DFT results

According to PBE0-D3(BJ) on r2SCAN+rVV10 geometries, the reaction Ge-S + HBr → Ge-Br + H-S of one molecule with one Ge-S bond in amorphous GeS2 (at one 2.35 Å bond picked for a low transition state, with the attacked Ge bonded to 2 S, and the leaving S to 2 Ge at an angle of 83° to the bond) (remark: a learned potential made the glass) has a calculated Γ-point band gap of the cell before the molecule is introduced of 3.29 eV, a calculated reactant-state energy gap of the cell at the Gamma point (molecule alongside) of 3.24 eV, a calculated transition-state band gap at Γ of 3.21 eV and a calculated Γ-point band gap of the product supercell of 3.35 eV. At the PBE0-D3(BJ) on r2SCAN+rVV10 geometries level, the reaction Ge-Se + HCl → Ge-Cl + H-Se of one molecule with one Ge-Se bond in amorphous GeSe (at one 2.41 Å bond picked for a low transition state, with the attacked Ge bonded to 1 Se and 3 Ge, and the leaving Se to 2 Ge at an angle of 113° to the bond) (remark: a learned potential made the glass; the attacked bond doesn't fully break) shows a calculated transition-state band gap at Γ of 1.99 eV and a calculated Γ-point band gap of the product supercell of 1.96 eV.